We ran VASP (PBE, half hole) on the +2%-strained S-bridged Si dimer structure terminated by H (left) and Br (right) and found that its ΔEB(Si 2p) of the right atom is 1.18 eV.
When Cl–Si(O)–Si–Cl dimers is calculated with r2SCAN ΔSCF with a full core hole, the ΔEB(Si 2p) of the right atom is 0.76 eV.
We ran Quantum ESPRESSO (PBE, equivalent core) on the +1% strained F-Si-NH-Si-Cl dimer structure and found that its ΔEB(Si 2p) of the right atom is 1.35 eV.
When the NC-Si-Si-F surface dimer (ε = +1.5%) is calculated with r2SCAN ΔSCF with a full core hole, the ΔEB(Si 2p) of the right atom is 0.94 eV.